- Nb4W3Mo4 in C2/m, (110) surface, 4.4 Å film: HSE06 hybrid DFT electron work function 4.23 eV
- Zn3Cu2Sc2(100) slab in C2/m, film 4.2 angstroms in thickness: vdW-DF3-opt1 electron work function 3.65 eV
- ZnAuHf4C2(11-20) slab in P-6m2, film 8.1 angstroms in thickness: HSE12s electron work function 3.35 eV
- Ni2Ir5Fe2, (001) slab, approximately 11 Å thick, indexed in the ordered unit cell, with Ru on the outermost Fe sites: DFT (PBEsol) electron work function 5.33 eV
- YScPt2 in Fm-3m, (110) surface, 9.5 Å film: DFT (PBEsol) electron work function 3.33 eV
- InPd2Hf, (110) slab, thickness ≈ 10 Å, Mg substituted for the outermost In: DFT (PBEsol) electron work function 4.15 eV
- Pd2PtGe4(11-20) slab in R-3m, film 9.8 angstroms in thickness: HSE06 hybrid DFT electron work function 4.71 eV
- ScBaAs(101) slab in P4/nmm, film 15.9 angstroms in thickness: DFT (PBEsol) electron work function 2.29 eV
- RuMoV(100) slab in P4/nmm, film 7.5 angstroms in thickness: rev-vdW-DF2 electron work function 4.18 eV
- Al2ZnBa2(010) slab in Immm, film 13.7 angstroms in thickness: HISS+SOC electron work function 3.09 eV
- RuMnNbTi(110) slab in P4mm, film 19.3 angstroms in thickness: DFT-LDA electron work function 4.75 eV
- PdPtSc2(110) slab in Fm-3m, film 6.9 angstroms in thickness: DFT (PBEsol) electron work function 3.77 eV
- VNbCSn in P-6m2, (11-20) surface, 4.7 Å film: HSE06 hybrid DFT electron work function 3.88 eV
- Ru4Ni3 in C2/m, (001) surface, 15.2 Å film: HSE06 hybrid DFT electron work function 4.77 eV
- Pd5Ag, (010) film, about 12 Å thick: HSE06 hybrid DFT electron work function 5.06 eV
- CaGe3(100) slab in I4/mmm, film 7.6 angstroms in thickness: DFT (PBEsol) electron work function 3.66 eV